Formula, System, Functional, Calculated bandgap [eV]
CsCl-type RhAl, +2% (111) biaxial strain, SCAN, 0.00